{"formula": "Ti at the fcc Cu Σ13 (510)[001] symmetric tilt boundary", "case": "one solute per 0.98 nm² of boundary area", "xc": "DFT-r2SCAN", "remark": "not checked against measurements", "E_seg^FS (substitutional site in bulk Cu → as-cleaved surface site, negative = bound) [eV]": 0.18}